Simulation summary

Within r²SCAN, Cu_Ni at the coincidence interface of Pnma NiSi(010) and WC-type TaN(0001) terminated by Ta (most stable solute position, Γ = 1/1.42 atoms/nm², 5:19 interface supercell, twisted by 7.4°, TaN lattice strained 3.5% and -3%) (remark: an idealized interface, with no sites tried inside the TaN) is found to have a smallest Cu-Si spacing around the Cu solute of 2.35 Å, a smallest Cu-Ni spacing around the Cu solute of 2.41 Å, a smallest Cu-Ta spacing around the Cu solute of 2.74 Å, a Cu solute charge from Bader analysis of -0.26 e and a Voronoi atomic volume of segregated Cu of 13.7 Å^3.